Simulation summary

Task: estimate the HSE result for tetragonal LaCd2HgSi [I4mm].
Answer: volume 23 Å³ per atom